r²SCAN+rVV10 run on the 180° domain wall on (10-10) in R3c LiNbO3, the X wall finished: mean Li bond length inside a domain = 2.131 Å, mean Nb bond length inside a domain = 2.003 Å, average length of the bonds formed by Li at the domain boundary = 2.152 Å, average length of the bonds formed by Nb at the domain boundary = 1.992 Å, average Li bond length at the saddle point of domain-wall motion = 2.138 Å, average Nb bond length at the saddle point of domain-wall motion = 1.991 Å
r²SCAN+rVV10 run on 180° ferroelectric domain wall lying in the (101̄0) plane of wurtzite LiI, zigzag inversion domain wall, IDB* model finished: mean Li bond length inside a domain = 2.752 Å, average length of the bonds formed by Li at the domain boundary = 2.752 Å, average Li bond length at the saddle point of domain-wall motion = 2.737 Å
r²SCAN+rVV10 run on the 180° domain wall on (11-20) in R3c LiNb0.750Ta0.250O3, the Y wall, one random arrangement of 220 sites finished: mean Li bond length inside a domain = 2.134 Å, mean Nb bond length inside a domain = 2.001 Å, mean Ta bond length inside a domain = 1.995 Å, average length of the bonds formed by Li at the domain boundary = 2.148 Å, average length of the bonds formed by Nb at the domain boundary = 1.991 Å, average length of the bonds formed by Ta at the domain boundary = 1.986 Å